{"compound": "sapphire (Al2O3)", "system": "Bi-for-Al substitution, total magnetic moment 0 μB for q = +2 and 1 μB for q = +1", "method": "HSE06", "remark": "such barriers missed their lab check, and real ones can be far lower", "classical barrier for hole capture at charge state +1 (configuration-coordinate diagram) [eV]": 0.31, "hole capture barrier from Marcus theory (initial charge state +1) [eV]": 0.20}
{"compound": "beta-Ga2O3", "space_group": "C2/m", "system": "Zn on Ga's site, on the Ga site with 4 O neighbours at a mean 1.84 Å, net spin 1 μB at charge 0 and 0 μB at charge -1, in a metastable form at charge -1", "method": "DD-r2SCAN", "remark": "the host also self-traps holes; from an extrapolated curve; such barriers missed their lab check, and real ones can be far lower", "classical barrier for hole capture at charge state -1 (configuration-coordinate diagram) [eV]": 0.11}
{"compound": "bixbyite In2O3", "system": "As-for-O substitution, spin magnetic moments of 0 and 1 μB in charge states +3 and +2, respectively, metastable in charge state +3", "method": "HISS", "remark": "it has rearranged away from the named sites; a lower electronic state was found; one charge is never the lowest (negative U); one vibration describes it poorly; from an extrapolated curve; such barriers missed their lab check, and real ones can be far lower", "classical electron trapping barrier from configuration-coordinate potential energy curves, defect charge +3 before capture [eV]": 0.41, "Marcus barrier for electron capture in charge state +3 [eV]": 0.22}
{"compound": "monoclinic HfO2", "space_group": "P21/c", "system": "Sn on Hf's site next to interstitial Li, net spin 0 μB at charge +1 and 1 μB at charge 0", "method": "HSE06", "remark": "one charge is never the lowest (negative U); the host also self-traps holes; such barriers missed their lab check, and real ones can be far lower", "classical barrier for hole capture at charge state 0 (configuration-coordinate diagram) [eV]": 2.47}
{"compound": "2H-AlN", "system": "pair made of a Ge-for-Al substitution and a N-site vacancy, spin magnetic moments of 1 and 0 μB in charge states -1 and -2, respectively, metastable in charge state -1", "method": "HISS", "remark": "one charge is never the lowest (negative U); such barriers missed their lab check, and real ones can be far lower", "classical electron trapping barrier from configuration-coordinate potential energy curves, defect charge -1 before capture [eV]": 0.24, "Marcus barrier for electron capture in charge state -1 [eV]": 0.20}
{"compound": "monoclinic ZrO2", "space_group": "P21/c", "system": "Pb on Zr's site, net spin 0 μB at charge 0 and 1 μB at charge -1", "method": "r2SCAN", "remark": "one charge is never the lowest (negative U); the host also self-traps holes; such barriers missed their lab check, and real ones can be far lower", "classical barrier for hole capture at charge state -1 (configuration-coordinate diagram) [eV]": 0.67, "hole capture barrier from Marcus theory (initial charge state -1) [eV]": 0.54}
{"compound": "3C-SiC", "space_group": "F-43m, #216", "system": "Cu-for-Si substitution, total magnetic moment 2 μB for q = +1 and 3 μB for q = 0", "method": "HSE06", "remark": "the spin is unsure; such barriers missed their lab check, and real ones can be far lower", "classical barrier for hole capture at charge state 0 (configuration-coordinate diagram) [eV]": 0.00, "hole capture barrier from Marcus theory (initial charge state 0) [eV]": 0.00}
{"compound": "diamond cubic Si", "system": "pair made of Au at a substitutional site and a C interstitial, total magnetic moment 0 μB for q = -1 and 1 μB for q = -2", "method": "r2SCAN", "remark": "the same atoms are lower as another defect; the spin is unsure; may be a broken-symmetry spin state; one charge would lose its carrier to a band; such barriers missed their lab check, and real ones can be far lower", "classical electron trapping barrier from configuration-coordinate potential energy curves, defect charge -1 before capture [eV]": 0.07, "Marcus barrier for electron capture in charge state -1 [eV]": 0.07, "hole capture barrier from Marcus theory (initial charge state -2) [eV]": 2.45}
{"compound": "hexagonal La2O3", "space_group": "P-3m1", "system": "C on La's site, net spin 1 μB at charge -2 and 2 μB at charge -3, in a metastable form at charge -2", "method": "HISS", "remark": "one charge is never the lowest (negative U); the same atoms are lower as another defect; the carrier changes its orbital on the way; one vibration describes it poorly; the host also self-traps holes; from an extrapolated curve; such barriers missed their lab check, and real ones can be far lower", "classical barrier for hole capture at charge state -3 (configuration-coordinate diagram) [eV]": 2.19}
{"compound": "anatase TiO2", "system": "Co-for-Ti substitution, spin magnetic moments of 3 and 4 μB in charge states 0 and -1, respectively, metastable in charge state 0", "method": "DD-r2SCAN", "remark": "the same atoms are lower as another defect; a lower electronic state was found; the host also self-traps holes; from an extrapolated curve; such barriers missed their lab check, and real ones can be far lower", "classical barrier for hole capture at charge state -1 (configuration-coordinate diagram) [eV]": 0.00}
{"compound": "HfZrO4", "space_group": "Pc, #7", "system": "pair made of a Si-for-Hf substitution and an O-site vacancy, on the O sublattice with 2 Hf and 1 Zr neighbours, average bond length 2.11 Å, total magnetization 0 μB for q = +2 and 1 μB for q = +1", "method": "DD-r2SCAN", "remark": "one charge is never the lowest (negative U); from an extrapolated curve; such barriers missed their lab check, and real ones can be far lower", "classical electron trapping barrier from configuration-coordinate potential energy curves, defect charge +2 before capture [eV]": 0.08}
{"compound": "argutite (GeO2)", "system": "Rh-for-Ge substitution, total magnetic moment 1 μB for q = 0 and 0 μB for q = -1", "method": "HSE06", "remark": "such barriers missed their lab check, and real ones can be far lower", "classical electron trapping barrier from configuration-coordinate potential energy curves, defect charge 0 before capture [eV]": 0.41, "Marcus barrier for electron capture in charge state 0 [eV]": 0.42, "classical barrier for hole capture at charge state -1 (configuration-coordinate diagram) [eV]": 0.51, "hole capture barrier from Marcus theory (initial charge state -1) [eV]": 0.48}
{"compound": "wurtzite GaN", "space_group": "P63mc, #186", "system": "pair made of a Zn-for-Ga substitution and a Ga-site vacancy, total magnetic moment 3 μB for q = -1 and 2 μB for q = -2", "method": "DD-r2SCAN", "remark": "the spin is unsure; the pair isn't bound at some charges; from an extrapolated curve; such barriers missed their lab check, and real ones can be far lower", "classical electron trapping barrier from configuration-coordinate potential energy curves, defect charge -1 before capture [eV]": 0.53}